First-principles data

- Ag1 Al2 Cu1 Te4 (space group I-4): PBE0 ΔH_mix relative to CuAlTe2 (I-42d) and AgAlTe2 (I-42d) 6.06 meV/atom